Calculated properties

formula & symmetry & case & functional & remark & result \\
\hline
B2 NiAl & Pm-3m & Ru on Al's site & RPBE & not checked against measurements & defect relaxation volume 1.5 Å^3; rate of change of formation energy with (001) in-plane biaxial tensile strain -10 meV/%; strain derivative of the defect formation energy under uniaxial tension along [100] -3 meV/% \\
gaseous Zr(SH)⁻ & - & rearranged, anion of: (sulfanyl)zirconium & ωB97M-V//ωB97X-D3(BJ) & spin-contaminated & ground state multiplicity M 1 \\